amorphous Ga-Zn oxide (Ga:Zn = 1:5), Zn atom (bonded to 4 O; 2.40 Å from the defect) at interstitial H (charge +1; as a hydroxyl; nearest metals Zn at 2.4 Å, Zn at 2.5 Å, Zn at 2.5 Å, Zn at 2.6 Å and Zn at 2.8 Å) | r²SCAN (remark: such values missed their lab check; a learned potential made the glass; includes a lasting rearrangement of the glass) | ⁶⁷Zn C_Q 28.5 MHz | quadrupole asymmetry parameter η 0.55